Calculated properties

Q: What does GGA-PBE give for a sheet of MoSSe (remark: doubtful)?
A: The hole mass (harmonic mean over directions) is 4.803 m_e.